A surface Hf atom (bonded to 6 O; 0.9 Å below the adsorbate-free surface's top heavy atom) beside reacted BF3 (split into BF2 (on Hf and O) and F (on Hf)) on clean (001) face of HfO₂ in the monoclinic phase (0.95 nm⁻² coverage) was studied in r2SCAN+rVV10 (remark: the surface is metastable, as it has a lower form; other products may be lower), where its shortest bond length Hf-O equals 1.96 Å and its longest bond length Hf-O equals 2.28 Å.